{"formula": "atomic Rh adsorbed on Rh(111) precovered with 7.9 CO per nm²", "case": "in-plane cell area 1.01 nm²", "xc": "rev-vdW-DF2", "net charge of the adsorbed species by Bader analysis [e]": 0.56, "adsorption-induced work function shift Δφ [eV]": -0.75, "highest harmonic wavenumber of the adsorbate [1/cm]": 182}
{"formula": "CH adsorbed at the Ni-terminated (100) face of δ-Ni2Si, with axes b < a < c", "xc": "rev-vdW-DF2", "net charge of the adsorbed species by Bader analysis [e]": -1.05, "ΔΦ_ads at an area of 1.05 nm² per adsorbate [eV]": -0.10, "highest harmonic wavenumber of the adsorbate [1/cm]": 2979}
{"formula": "CH3C(CH)CH adsorbed on Si-terminated hexagonal MoSi2(10-11)", "xc": "rev-vdW-DF2", "net charge of the adsorbed species by Bader analysis [e]": -1.67, "ΔΦ_ads at an area of 1.07 nm² per adsorbate [eV]": -0.57, "highest harmonic wavenumber of the adsorbate [1/cm]": 3027}
{"formula": "SiF2CH3 on the (111) surface of iridium", "xc": "rev-vdW-DF2", "net charge of the adsorbed species by Bader analysis [e]": 0.39, "ΔΦ_ads at an area of 1.03 nm² per adsorbate [eV]": 0.08, "highest harmonic wavenumber of the adsorbate [1/cm]": 3025}
{"formula": "N2 adsorbed on amorphous SiO2 functionalized with Si-CH3 groups at 4.1 per nm²", "case": "undissociated, 0.69 molecules/nm²", "xc": "r²SCAN+rVV10", "remark": "one small patch, and a learned potential made the glass", "net charge of the adsorbed species by Bader partitioning [e]": 0.00, "change in vacuum level on adsorption [eV]": 0.01}
{"formula": "SiN adsorbed at the Ru/Si-terminated (110) face of CsCl-type RuSi", "xc": "rev-vdW-DF2", "net charge of the adsorbed species by Bader analysis [e]": -0.93, "ΔΦ_ads at an area of 0.97 nm² per adsorbate [eV]": -0.13, "highest harmonic wavenumber of the adsorbate [1/cm]": 947}
{"formula": "cyclo[C(CHC)CHCHCHCH] adsorbed on Ru(0001) precovered with 2.0 CN per nm²", "case": "in-plane cell area 1.02 nm²", "xc": "rev-vdW-DF2", "net charge of the adsorbed species by Bader analysis [e]": -0.74, "adsorption-induced work function shift Δφ [eV]": -0.86, "highest harmonic wavenumber of the adsorbate [1/cm]": 3099}
{"formula": "Ru(EtCp)2 adsorbed on bare monoclinic HfO2(-111)", "case": "coverage 0.76 per nm², intact", "xc": "r²SCAN+rVV10", "net charge of the adsorbed species by Bader partitioning [e]": 0.04, "change in vacuum level on adsorption [eV]": -0.76}
{"formula": "OCHNCHC(O)O on the (111) surface of copper", "xc": "rev-vdW-DF2", "net charge of the adsorbed species by Bader analysis [e]": -1.46, "ΔΦ_ads at an area of 0.9 nm² per adsorbate [eV]": 0.03, "highest harmonic wavenumber of the adsorbate [1/cm]": 3038}
{"formula": "Mo((CH3)3CN)2(N(CH3)2) adsorbed on Mo/N-terminated β-Mo2N(001)", "xc": "rev-vdW-DF2", "remark": "the program warned about an electronic state", "net charge of the adsorbed species by Bader analysis [e]": -0.97, "ΔΦ_ads at an area of 1.62 nm² per adsorbate [eV]": -0.93, "highest harmonic wavenumber of the adsorbate [1/cm]": 3028}
{"formula": "TiCl4(ads) on clean Pd(111)", "case": "undissociated, 0.95 molecules/nm²", "xc": "r²SCAN+rVV10", "net charge of the adsorbed species by Bader partitioning [e]": -0.32, "ΔWF on adsorption [eV]": 0.14}
{"formula": "XeF2 adsorbate on a bare m-ZrO2(-111) slab", "case": "undissociated, 0.75 molecules/nm²", "xc": "r²SCAN+rVV10", "remark": "at best metastable, as a reacted form is lower in r2SCAN+rVV10", "net charge of the adsorbed species by Bader partitioning [e]": 0.00, "change in vacuum level on adsorption [eV]": -0.30}
{"formula": "CH3CHCH3 adsorbed on Ni/Si-terminated NiSi(111)", "xc": "rev-vdW-DF2", "net charge of the adsorbed species by Bader analysis [e]": -0.60, "ΔΦ_ads at an area of 1.16 nm² per adsorbate [eV]": -0.29, "highest harmonic wavenumber of the adsorbate [1/cm]": 2990}
{"formula": "CF2 adsorbate on the (110) face of fluorinated rutile TiO2, 5.2 terminal F/nm² and 5.2 bridging F/nm²", "case": "undissociated, 0.87 molecules/nm²", "xc": "r²SCAN+rVV10", "remark": "the surface is metastable, as it has a lower form; at best metastable, as a reacted form is lower in r2SCAN+rVV10", "net charge of the adsorbed species by Bader partitioning [e]": 0.21, "change in vacuum level on adsorption [eV]": -0.61}
{"formula": "ZnMe2 adsorbed on Si(111), with one H on each top Si atom", "case": "undissociated, 0.87 molecules/nm²", "xc": "r²SCAN+rVV10", "net charge of the adsorbed species by Bader partitioning [e]": -0.01, "change in vacuum level on adsorption [eV]": 0.06}
{"formula": "adsorption system SiH2OC(CH3)(CHC(CH3)(O)) on cobalt (0001)", "xc": "rev-vdW-DF2", "net charge of the adsorbed species by Bader analysis [e]": -0.64, "ΔΦ_ads at an area of 0.85 nm² per adsorbate [eV]": -0.77, "highest harmonic wavenumber of the adsorbate [1/cm]": 3089}
{"formula": "BN(CH3)2 adsorbed on Mo(110)", "xc": "rev-vdW-DF2", "net charge of the adsorbed species by Bader analysis [e]": -0.55, "ΔΦ_ads at an area of 1.12 nm² per adsorbate [eV]": -0.63, "highest harmonic wavenumber of the adsorbate [1/cm]": 2995}
{"formula": "CCCC(CF)O adsorbed on Al-terminated theta-CuAl2(001)", "xc": "rev-vdW-DF2", "remark": "the surface itself rearranges", "net charge of the adsorbed species by Bader analysis [e]": -4.00, "ΔΦ_ads at an area of 1.46 nm² per adsorbate [eV]": 0.40, "highest harmonic wavenumber of the adsorbate [1/cm]": 1917}
{"formula": "Si-terminated C49-TiSi2(021) slab (cell edges a < c < b) with adsorbed CH2CHCHC", "xc": "rev-vdW-DF2", "net charge of the adsorbed species by Bader analysis [e]": -2.34, "ΔΦ_ads at an area of 1.36 nm² per adsorbate [eV]": -0.40, "highest harmonic wavenumber of the adsorbate [1/cm]": 2976}
{"formula": "PH3/GaN(10-10) adsorption system with a bare substrate", "case": "undissociated, 1.01 molecules/nm²", "xc": "r²SCAN+rVV10", "net charge of the adsorbed species by Bader partitioning [e]": 0.16, "change in vacuum level on adsorption [eV]": -0.85}
{"formula": "ZnCl2 on pristine hexagonal wurtzite ZnO(10-10)", "case": "undissociated, 0.75 molecules/nm²", "xc": "r²SCAN+rVV10", "net charge of the adsorbed species by Bader partitioning [e]": 0.01, "change in vacuum level on adsorption [eV]": 0.09}
{"formula": "Mo(C6H6)2 adsorbed on TiN(111) with O occupying all sites of the next N layer", "case": "undissociated, 1.08 molecules/nm²", "xc": "r²SCAN+rVV10", "remark": "an idealized termination", "net charge of the adsorbed species by Bader partitioning [e]": 0.61, "ΔWF on adsorption [eV]": -2.82, "unsigned net spin moment of the adsorbate by Hirshfeld population analysis [μ_B]": 0.59}
{"formula": "H2O adsorbed on bare GaSb(110)", "case": "coverage 0.63 per nm², intact", "xc": "r²SCAN+rVV10", "net charge of the adsorbed species by Bader partitioning [e]": -0.01, "change in vacuum level on adsorption [eV]": -0.09}
{"formula": "Ni(CO)4 adsorbed on the hydroxylated (0001) surface of α-Al2O3, with 15.3 bridging OH groups per nm²", "case": "undissociated, 0.73 molecules/nm²", "xc": "r²SCAN+rVV10", "net charge of the adsorbed species by Bader partitioning [e]": 0.00, "change in vacuum level on adsorption [eV]": 0.19}
{"formula": "SiH3(NiPr2)(ads) on clean W(110)", "case": "undissociated, 0.88 molecules/nm²", "xc": "r²SCAN+rVV10", "remark": "partly dissociated, with a bond stretched by over 18%; at best metastable, as a reacted form is lower in r2SCAN+rVV10", "net charge of the adsorbed species by Bader partitioning [e]": -0.65, "ΔWF on adsorption [eV]": -0.84}
{"formula": "CH2OH adsorbate on the Al/Ir-terminated IrAl(110) facet", "xc": "rev-vdW-DF2", "net charge of the adsorbed species by Bader analysis [e]": -0.39, "ΔΦ_ads at an area of 1.02 nm² per adsorbate [eV]": -0.57, "highest harmonic wavenumber of the adsorbate [1/cm]": 3570}
{"formula": "IrI/IrSi(011), Si-terminated, axes b < a < c", "xc": "rev-vdW-DF2", "net charge of the adsorbed species by Bader analysis [e]": -0.98, "ΔΦ_ads at an area of 1.57 nm² per adsorbate [eV]": 0.09, "highest harmonic wavenumber of the adsorbate [1/cm]": 195}
{"formula": "cyclo[CH2CH2CHCHCH]* on Ni(111)", "xc": "rev-vdW-DF2", "net charge of the adsorbed species by Bader analysis [e]": -0.19, "ΔΦ_ads at an area of 0.85 nm² per adsorbate [eV]": -1.05, "highest harmonic wavenumber of the adsorbate [1/cm]": 3034}
{"formula": "CN adsorbate on the Co/Si-terminated CoSi(100) facet", "xc": "rev-vdW-DF2", "net charge of the adsorbed species by Bader analysis [e]": -0.96, "ΔΦ_ads at an area of 1.17 nm² per adsorbate [eV]": 0.36, "highest harmonic wavenumber of the adsorbate [1/cm]": 1763}
{"formula": "SiCl2 adsorption complex on an isolated two-dimensional MoS2 single layer", "case": "undissociated, 0.72 molecules/nm²", "xc": "r²SCAN+rVV10", "net charge of the adsorbed species by Bader partitioning [e]": -0.01, "change in vacuum level on adsorption [eV]": 0.35}
{"formula": "NH3/RuO2(110) adsorption system with a bare substrate", "case": "undissociated, 0.85 molecules/nm²", "xc": "r²SCAN+rVV10", "remark": "the slab's magnetism is unchecked; the slab's magnetism is probably much exaggerated", "net charge of the adsorbed species by Bader partitioning [e]": 0.20, "ΔWF on adsorption [eV]": -0.72, "unsigned net spin moment of the adsorbate by Hirshfeld population analysis [μ_B]": 0.00}
{"formula": "SiCl2F/Mo3Si(110) (Si-terminated)", "xc": "rev-vdW-DF2", "net charge of the adsorbed species by Bader analysis [e]": -0.45, "ΔΦ_ads at an area of 1.35 nm² per adsorbate [eV]": 0.56, "highest harmonic wavenumber of the adsorbate [1/cm]": 811}